Simulation summary

At the r²SCAN+rVV10 level, the reaction O-H* + HfCp(NMe2)3 → O-Hf(NMe2)3* + CpH (first ligand exchange) on α-cristobalite SiO2(101) with single silanols (one OH per surface Si) at 4.9 per nm² (1.63 nm² supercell) (remark: this method missed its lab check on barriers; a higher saddle may lie on the way) shows a forward reaction barrier from the adsorbed state of 0.87 eV and a relative energy of the transition state (zero = separated reactants) of -0.22 eV.

At the ωB97M-V//r²SCAN+rVV10 level, the reaction Si2H6(g) + H* → SiH3* + SiH4(g) (exchange with a surface group; the molecule's Si atom gives one of its own H atoms to the leaving group, and takes the surface's) at a surface Si atom on H-terminated Si(001)-(2×1) under −3.0% in-plane strain (2.22 nm² supercell) (remark: not checked against measurements) shows a forward reaction barrier from the adsorbed state of 1.87 eV, a relative energy of the transition state (zero = separated reactants) of 1.43 eV, a reverse activation energy from the adsorbed products of 1.94 eV and an overall barrier height, largest energy difference between any state and a later, higher one, counting desorption of 1.87 eV.